First-principles data

Task: estimate the DFT (PBEsol) result for the band of the antisymmetric C-H stretch of CH3 bonded to Si (6 modes per cell) at the reacting site after the step Si-H* + SiMe3Cl → Si-SiMe3* + HCl on 2×1-reconstructed (100) face of silicon with one hydrogen atom chemisorbed on every dimer atom (1.2 nm² per periodic cell) (remark: not checked against measurements; the product may have lower forms; rough, from few k-points).
Answer: I$_{IR}$ per cell (in-plane, x + y) 16 km/mol

Task: estimate the PBE0-D3(BJ) on r2SCAN+rVV10 geometries result for the reaction Si-O + NH3 → Si-NH2 + H-O of one molecule with one Si-O bond in organosilicate glass (SiCOH) with CH3/Si = 2/3 (Si$_{27}$C$_{18}$O$_{45}$H$_{54}$ model) (one bond chosen as representative, 1.61 Å long, coordination 4 O at the attacked Si and 2 Si at the leaving O, angle at that O 145°) (remark: the glass is a bond-switching model).
Answer: computed E$_g$(Γ) before the molecule arrives 7.88 eV, computed zone-center band gap of the supercell with the intact molecule next to the reaction site 6.87 eV, computed Γ-point band gap of the cell at the transition state 7.33 eV and computed band gap E$_g$ of the simulation cell (Γ point, product) 7.54 eV